First-principles data

Hf-Zr-Cu compound HfZr3Cu2 (P4mm) by r²SCAN => real dielectric function ε_1(633 nm) -0.27, imaginary permittivity ε″ at 633 nm 21